AlGa₄NP₄ (R3m, No. 160) by PET-OMAD-S (machine-learned potential) → cell volume per atom 18 Å³ per atom
Na₂CdBr₄ (sodium cadmium bromide) (Cmmm, No. 65), uniaxial strain ε = -2.25% along [001] by HSE → cell length a 8.618 Å, b 12.01 Å, c-axis length 4.035 Å, density 3.803 g/cm^3, average distance from each atom to its closest neighbor 2.847 Å, minimum distance from Cd to its nearest neighbors 2.800 Å
Sc8Si2N2Se3S (C2/m) by r²SCAN → calculated bandgap energy 0.0 eV
intermetallic FeCoIn (P3m1, No. 156) by DFT-LDA → magnetic moment 1.0 Bohr magnetons per atom